[PET-OMat-S (machine-learned potential)] Ba2Sr2LiZn in #38: volume = 44.7 Å³ per atom
[MS-B86bl] Mn5Ni in #189: volume = 10.3 Å³ per atom
[DFT-PBEsol] ScCo5 in #191: volume = 12.4 Å³ per atom
[PET-OMat-S (machine-learned potential)] Fe2Pb in #164: volume = 16.1 Å³ per atom